First-principles data

DFT-r2SCAN predicts that strontium iron nitride (SrFe2N3) (Cmc21) has a states at Fermi level of 0.45 per eV per atom.
DFT-r2SCAN predicts that NiCo2O2(BO3) (P2/m) has a states at Fermi level of 0.05 per eV per atom.